VCu4ZnAl2 in P4/mmm, no. 123
functional: r2SCAN meta-GGA
average V Bader charge: 0.92 e
average Cu Bader charge: -0.93 e
average Zn Bader charge: 0.08 e
average Al Bader charge: 1.37 e

SrCaZn2Si2 in P-3m1, no. 164
functional: r2SCAN meta-GGA
average Sr Bader charge: 1.39 e
average Ca Bader charge: 1.42 e
average Zn Bader charge: -0.22 e
average Si Bader charge: -1.18 e